First-principles data

Q: What does DFT-PBEsol give for a neutral Pd-on-Pb antisite in Pd6ZnPb [P4/mmm] (32-atom cell, from the pure elements)?
A: The energy of formation is 1.04 eV.